Calculated properties

Within rev-vdW-DF2//r2SCAN+rVV10, the reaction Ru(tmm)(CO)3 → Ru(tmm)(CO)2* + CO (Ru(tmm)(CO)3 = tricarbonyl(trimethylenemethane)ruthenium) at a full inhibitor layer of butyltrihydroxysilane (bound by Si(nBu)(OH)3 → SiC4H11O3* + H*; 2.8 per nm²) on methylated amorphous SiO₂ with 2.8 Si-CH₃/nm² and 1.4 OH/nm² (model of SiOCH) (1.45 nm² cell) (remark: not checked against measurements; a surface atom is drawn up, over an unknown barrier; an unconfirmed saddle; one patch of a glass that a learned potential made; the slab may have a lower form) is found to have a ΔE‡ relative to the separated reactants of 1.67 eV, an activation energy from the adsorbed state of 2.22 eV and a shift of the transition-state energy by the inhibitor, inhibited less uninhibited surface, each at its best site of 0.47 eV. the coincidence interface of Cu(111) with Si-terminated 3C-SiC(111) (matched at 13:9 surface cells, rotated by 13.9°, SiC strained by -1.4% and -1.4%) was studied in RPBE (remark: not checked against measurements; an idealized interface), where its work of separation for cohesive failure in the Cu, leaving its interfacial layer bonded to the other side equals 2.10 J m⁻². Within PBEsol + non-self-consistent spin-orbit coupling on rescaled r2SCAN geometries, a freestanding nanowire (growth direction [110], diameter 0.55 nm) of metallic silver in Fm-3m (4 atoms per repeat, 300 K, current along the wire) (remark: not checked against measurements) is found to have a ballistic Landauer conductance of 3.00 G₀, a ballistic Landauer conductance per cross-sectional area G/A of 1.00 ×10¹⁵ S/m², a (G_bal/A)/(G_bal/A)_bulk of 1.08 and a conductivity relative to bulk at the same constant relaxation time of 1.06. clean beta-phase Si₃N₄(10-10) substrate after HF adsorption (coverage 0.76 per nm², intact) was studied in r2SCAN+rVV10 (remark: at best metastable, as a reacted form is lower in r2SCAN+rVV10), where its adsorption-induced deformation energy of the surface equals 0.15 eV, its adsorbate contribution to the deformation energy equals 0.02 eV, its interaction energy of adsorbate and substrate frozen in their adsorbed geometries equals -0.88 eV, its change in nonlocal dispersion energy on adsorption equals -0.08 eV, its ΔZPE_ads equals 0.07 eV and its largest harmonic wavenumber of the adsorbed species equals 3679 cm^-1. the reaction 13/15 Al3Ta(s) + TaBr5(g) → 14/15 Ta2Al(s) + 5/3 AlBr3(g) was studied in RPBE//rev-vdW-DF2 (remark: this method missed its lab check, putting depositions too far uphill), where its reaction energy (electronic) equals -0.77 eV, its Gibbs reaction energy at 200 °C, all gases at 1 bar each equals -1.41 eV, its Gibbs reaction energy at 300 °C, all gases at 1 bar each equals -1.54 eV and its Gibbs reaction energy at 400 °C, all gases at 1 bar each equals -1.66 eV. Within r2SCAN+rVV10, the ligand transfer F* + Si(CH3)4 → CH3* + SiF(CH3)3, which hands CH3 to a top Al atom (originally bonded to 3 O and 3 F) on fluorinated alpha-Al₂O₃(0001), 15.3 F/nm² (1.37 nm² cell) (remark: this method missed its lab check on barriers; a surface atom is also pulled from its site) is found to have an activation barrier relative to the adsorbed state of 3.42 eV, a saddle-point energy relative to the separated reactants of 3.15 eV, a reverse barrier height referenced to the adsorbed products of 1.31 eV and a max_(i<j) (Ej − Ei) along the reaction path, including desorption of 3.42 eV. a (102)-oriented tungsten silicide surface in I4/mmm (outer planes as cut: Si/W/Si/Si at depths of 0.0/0.4/0.8/1.2 Å, axes: 3.2 × 3.2 × 7.9 Å) was studied in rev-vdW-DF2 (remark: not checked against measurements), where its work function Φ equals 4.86 eV. In the lab, WSi2 (I4/mmm) shows a work function of 4.62 eV. Within PBEsol, rocksalt MgO with 8 Mg replaced by Ca in a supercell of 16 formula units (one quasi-random cell, stress-free, space group P1, pseudocubic axes a ≤ b ≤ c) (remark: the same calculation in r2SCAN+rVV10 missed its lab check) is found to have a polar soft-mode frequency ωSM along a of 79 cm^-1, an ω_soft (E ∥ b) of 114 cm^-1, a soft-mode frequency (E ∥ c) of 79 cm^-1, a soft-mode fraction of the ionic dielectric constant along a of 0.39, a fraction of the b-axis ionic permittivity due to the soft mode of 0.33 and a fractional soft-mode contribution to ε_ion along c of 0.21. Within r2SCAN, the 24 Zn atoms in amorphous mixed oxide of indium, gallium and zinc in the atomic proportions 1:3:2 (defect-free, quenched sample 7) (remark: such values missed their lab check; a learned potential made the glass) is found to have an all-site mean magnitude of C_Q (eQV_zz/h) for ⁶⁷Zn of 23.6 MHz, a site-averaged magnitude of the ⁶⁷Zn NMR quadrupolar coupling C_Q (21 sites with 4 O in the first coordination shell) of 24.7 MHz and a site-averaged magnitude of the ⁶⁷Zn NMR quadrupolar coupling C_Q (3 sites with 5 O in the first coordination shell) of 16.5 MHz. Within r2SCAN+rVV10, Cl on Sb's site in AlSb in F-43m is found to have a Q_Bader(Cl), q = +2 of -0.91 e, a Q_Bader(Cl), q = 0 of -0.96 e and a Q_Bader(Cl), q = -2 of -0.94 e. Within unimolecular rate theory on ωB97M-V//PBE0-D3(BJ), gaseous Al(CH3CH(CH2)CH3)Cl2 (10 Pa in 100 Pa of N2) (remark: this method missed its lab check on main-group rates) is found to have a log10 of the total unimolecular decomposition rate constant in s⁻¹ at 100 °C, one-step channels of -4.9, a log10 of the total unimolecular decomposition rate constant in s⁻¹ at 200 °C, one-step channels of -1.2, a log10 of the total unimolecular decomposition rate constant in s⁻¹ at 300 °C, one-step channels of 1.2, a log10 of the total unimolecular decomposition rate constant in s⁻¹ at 400 °C, one-step channels of 2.9 and a temperature at which the total single-step unimolecular decomposition rate constant reaches 0.01 s⁻¹ of 175 °C. Within r2SCAN, Cl-doped amorphous Ga-Zn-O (one Cl_O, Ga:Zn = 1:2) (charge -1, as a chloride ion, with two electrons trapped near it, with Cl bonded to Ga at 2.26 Å, Zn at 2.39 Å, Zn at 2.79 Å) (remark: a learned potential made the glass; in a larger cell the conduction band may take its electrons) is found to have an ω_max of the defect (harmonic, host fixed) of 295 cm^-1 and a net Bader charge of that chlorine atom of -0.67 e. Within ωB97M-V/SMD//B3LYP-D4, the first intermediate in the aqueous cleavage of the Si-H bond of Si-H on the dimer of a nine-atom cage cut from Si(100) and capped with H (a cluster model of silicon) by OH⁻ (3 further explicit waters, etchant at 1 mol/L, associative path; at this point: adduct) is found to have a Wiberg bond index (WBI) for the Si-H bond to the departing group of 0.88, an IAO charge on the central Si atom of 0.44 e, an IAO charge q(H) of the leaving atom of -0.15 e and a Wiberg bond index (WBI) for the new Si-O bond of 0.40. gas-phase negative ion formation via e⁻ + AsO₂I → AsO₂ + I⁻ was studied in r2SCAN-D4//ωB97X-D3(BJ) (remark: not checked against measurements), where its reaction threshold energy from thermochemistry at 0 K equals -1.46 eV. The reaction Ti-O + H2O → Ti-OH + H-O of one molecule with one Ti-O bond in amorphous TiSi₂O₆ network (mean over 3 typical bonds) was studied in r2SCAN on r2SCAN+rVV10 geometries (remark: the same calculation in r2SCAN+rVV10 missed its lab check on reaction energies; a learned potential made the glass; the search is unsure in glasses with a metal; at some sites the attacked bond doesn't fully break), where its reaction energy relative to the gas-phase molecule and the pristine glass (negative = exothermic) equals 0.17 eV. Within r2SCAN+rVV10//rev-vdW-DF2, the reaction Al(CH3)3* → Al(CH3)2* + CH3* on Al-terminated RuAl(100) precovered with 6.5 CH3 per nm² (1.07 nm² cell) (remark: the same calculation in rev-vdW-DF2 missed its lab check on clean surfaces' barriers; the layer rearranges into a higher form than its reference, and a lower one may exist; only an estimate, as no saddle converged) is found to have an activation energy (Ea) relative to the adsorbed reactant state of 1.30 eV and an Ea,app (from the gas-phase reactant) of 0.70 eV. Within PBE0-D3(BJ), the gas-phase reaction SiH3OCH(CH3)2 → SiHOCH(CH3)2 + H2 (remark: the same calculation in ωB97M-V missed its lab check on main-group barriers) is found to have an enthalpy of activation at 298 K for a single step of 249.3 kJ/mol and an activation entropy ΔS‡ at 298 K, 1 bar, one step of -5 J/(mol K). Within ωB97M-V/C-PCM//B3LYP-D4, the aqueous cleavage of the Si-O bond of Si(NH2)(OH)2-OSiH3 (a cluster model of silicon oxynitride) by water (helped by H3PO4) (3 further explicit waters, etchant at 1 mol/L, associative path) (remark: this method missed its lab check) is found to have a Gibbs free energy of the product complex relative to the separated reactants at 25 °C of 31.3 kJ/mol. Within ωB97M-V//ωB97X-D3(BJ), gaseous Ru(MeCp) (name: (methylcyclopentadienyl)ruthenium) is found to have a vertical ionization potential of 5.58 eV. Within transition-state theory on r2SCAN+rVV10, trimethylaluminium adsorbed on bare W(110) (1.13 nm² cell) is found to have an activation energy of non-dissociative desorption at 250 °C (Arrhenius) of 2.24 eV, a log₁₀ of the Arrhenius prefactor for desorption of the intact molecule, in s⁻¹, at 250 °C of 19.8, a base-10 logarithm of the rate constant for desorption of the intact molecule in s⁻¹ at 150 °C of -6.9, a base-10 logarithm of the rate constant for desorption of the intact molecule in s⁻¹ at 250 °C of -1.7, a base-10 logarithm of the rate constant for desorption of the intact molecule in s⁻¹ at 350 °C of 1.7 and a base-10 logarithm of the rate constant for desorption of the intact molecule in s⁻¹ at 450 °C of 4.2. Within r2SCAN, an O atom (bonded to 3 In and 1 Ga at 1.87 to 2.25 Å) in amorphous In-Ga-Zn oxide (In:Ga:Zn = 10:1:1) (defect-free, quenched sample 1) (remark: such values missed their lab check; a learned potential made the glass) is found to have an electric quadrupole coupling constant C_Q of the O-17 nucleus of 1.74 MHz and an EFG asymmetry parameter η of 0.64. the gas-phase dissociative electron attachment e⁻ + SnH2(OMe)2 → SnH(OMe)2⁻ + H was studied in ωB97M-V//ωB97X-D3(BJ) (remark: not checked against measurements), where its reaction threshold energy from thermochemistry at 0 K equals 0.49 eV. The reaction GeH3* → GeH2* + H* (decomposition of an adsorbed fragment; the group's H moves to a surface Si atom that is three or more bonds from its site, and its Ge atom bonds to a surface Si atom that is bonded to its site) at the two atoms of one dimer (Si-GeH3 and Si-H) on otherwise clean Si(001) surface in its 2×1 reconstruction under −1.5% in-plane strain (2.29 nm² cell) was studied in RPBE//r2SCAN+rVV10 (remark: not checked against measurements; a bare dimer is flat rather than buckled in some state; other bonds change too; the path was followed in a higher electronic state), where its energy of the products relative to the reactants equals 0.35 eV. Gd-doped monoclinic ZrO₂ (P21/c) with Gd on 6.25% of cation sites and charge-compensating vacancies on 1.56% of O sites (clamped to the polar phase's (111) plane at +1% biaxial strain, in its own lowest orientation, one quasi-random Zr30Gd2O63 cell) was studied in HSE06 on r2SCAN+rVV10 geometries (remark: not checked against measurements; 4f levels left out), where its calculated band gap (counting any defect levels) equals 5.06 eV. The model's 80 Ga atoms bonded to four N in the GaN in a stack of pseudomorphic Al₀.₅Ga₀.₅N/GaN(0001) was studied in PBEsol on HSE06 geometries (remark: atoms' shifts narrowly missed their lab check; one small model of the interface; the alloy is an ordered stand-in), where its mean Ga 2p chemical shift (initial state) from the average binding energy in the bulk-like GaN region equals 0.00 eV, its lowest initial-state Ga 2p BE shift with respect to the average line position in the GaN interior equals -0.09 eV and its maximum Ga 2p BE shift in the initial-state approximation, referenced to the mean BE inside the GaN equals 0.12 eV. the binding of Cl⁻ to [Zn(H₂O)₆]²⁺ in aqueous solution to form [ZnCl(H₂O)₅]⁺ and H₂O was studied in ωB97M-V/SMD//B3LYP-D4 with 12 explicit outer waters (remark: this method missed its lab check; the method's mean absolute error on like measurements is 1.8 log units), where its log10 of the complex formation constant at 25 °C equals 0.3 and its ΔrG⦵(25 °C) equals -1.8 kJ/mol. Within r2SCAN + T-matrix and Boltzmann transport, interstitial Mg in zinc-blende GaAs in F-43m (charge +2, no free-carrier scattering, 1e20 defects/cm³) (remark: this method missed its lab check on dopants that give free carriers; the defect's scattering is probably a little low) is found to have a lattice contribution to thermal conductivity at room temperature including boundary scattering with Lb = 20 nm of 5.41 W/(m·K), a lattice contribution to thermal conductivity at room temperature including boundary scattering with Lb = 100 nm of 11.0 W/(m·K) and a lattice contribution to thermal conductivity at room temperature including boundary scattering with Lb = 1000 nm of 20.7 W/(m·K). Within r2SCAN, Cl substituting for Al at the (112)[1-10] symmetric tilt grain boundary in θ-CuAl2 (one solute atom per 0.83 nm²) (remark: not checked against measurements; the fracture surfaces are metastable) is found to have a Rice-Wang change in work of separation per solute atom, solute at its most stable site on either fracture surface (negative if embrittling) of -2.86 eV, a change in the Griffith work of interfacial separation due to the solute (most stable site on either fracture surface) of -0.55 J m⁻² and a FS segregation energy of the solute from a substitutional site in bulk CuAl₂, minimum-energy site on either fracture surface (negative = bound) of -3.73 eV. A surface O atom (bonded to 3 Hf, and to Si of the adsorbate; 1.1 Å below the adsorbate-free surface's top heavy atom) beside intact adsorbed SiH3(NiPr2) on hydroxyl-covered monoclinic HfO₂(-111) with OH densities of 2.3 nm⁻² (terminal) and 2.3 nm⁻² (bridging) (coverage 0.76 per nm²) was studied in HSE06 ΔSCF on r2SCAN+rVV10 geometries (remark: its lab check passed, but had no case like this), where its O 1s core-electron binding energy (CEBE) from the adsorbate-free substrate's vacuum level on a scale anchored to one measured line equals 535.96 eV and its O 1s chemical shift referenced to the substrate's own O 1s line equals 0.76 eV. The reaction SiHCl3(g) → SiHCl2* + Cl* (dissociative adsorption) at the two atoms of one dimer (bare Si and bare Si) on otherwise H-terminated Si₀.₅Ge₀.₅(001)-(2×1), coherently strained to Si (−2.0% strain) (2.36 nm² cell) was studied in r2SCAN+rVV10 (remark: this method missed its lab check on barriers; one random arrangement of the alloy), where its activation barrier relative to the adsorbed state equals 0.25 eV, its ΔETS with reactants at infinite separation as reference equals -0.15 eV, its reverse reaction barrier equals 2.27 eV and its energetic span of the reaction path (largest rise from any state to a later one) equals 0.25 eV. Within ωB97M-V without VV10//ωB97X-D3(BJ), gaseous MeCpH (name: 1-methylcyclopentadiene) is found to have a μ of 0.72 D and an average static electronic dipole polarizability of 10.6 Å3. An O atom (bonded to 3 In and 1 Zn; 2.41 Å from the defect) at an O vacancy holding one H (charge -1; as H on metal; the missing O was bonded to 3 In and 1 Zn; nearest metals Zn at 1.8 Å, In at 2.2 Å, In at 2.7 Å, In at 2.8 Å and In at 3.4 Å) in amorphous mixed oxide of indium, gallium and zinc in the atomic proportions 2:1:1 was studied in r2SCAN (remark: such values missed their lab check; a learned potential made the glass; it may ionize in a larger cell; metals trap two of the electrons, and in HSE06 such forms are almost never as stable as charge +1), where its electric quadrupole coupling constant C_Q of the O-17 nucleus equals -2.90 MHz and its EFG asymmetry parameter η equals 0.43.